According to r2SCAN meta-GGA, Ru2Si2Zr in I4/mmm has a ρab (phonon-limited, 300 K) of 26.95 μΩ-cm, a phonon-limited resistivity along the c axis at 300 K of 13.86 μΩ-cm, a λe-ph of 0.424 and a conduction-electron mean free path at 300 K of 6.556 nm.

According to r2SCAN meta-GGA, GaNZr2 in P6_3/mmc has a ρab (phonon-limited, 300 K) of 27.91 μΩ-cm, a phonon-limited resistivity along the c axis at 300 K of 33.08 μΩ-cm, a λe-ph of 0.468 and a conduction-electron mean free path at 300 K of 6.507 nm.